gaseous TaCl4(OAc), name: (acetato)tetrachlorotantalum
functional: ωB97M-V//ωB97X-D3(BJ)
remark: not checked against measurements
vertical ionisation energy (VIE): 11.12 eV
adiabatic ionization energy: 9.99 eV
electron affinity (vertical): 2.19 eV
electron affinity E(optimized neutral) − E(optimized anion): 2.48 eV
vertical photodetachment energy of the anion: 2.79 eV

SiO₂-on-silicon system with (110) substrate orientation, Si vacancy (charge +1; spin moment 1 μB; 1.0 Å into the Si from the interface; nearest its centre are O at 1.6 Å, O at 1.7 Å and Si at 1.8 Å) in a stack
functional: PBEsol on HSE06 geometries
remark: atoms' shifts narrowly missed their lab check; one small model of the interface; atoms move off their sites
defect-induced initial-state O 1s core-level shift for one atom 1.6 Å from the defect center: 0.66 eV
defect-induced initial-state O 1s core-level shift for one atom 1.7 Å from the defect center: 0.52 eV
defect-induced initial-state Si 2p core-level shift for one atom 1.8 Å from the defect center: 1.57 eV
defect-induced initial-state Si 2p core-level shift for one atom 2.5 Å from the defect center: 0.28 eV
defect-induced initial-state Si 2p core-level shift for one atom 2.7 Å from the defect center: 0.47 eV
defect-induced initial-state Si 2p core-level shift for one atom 3.0 Å from the defect center: 0.77 eV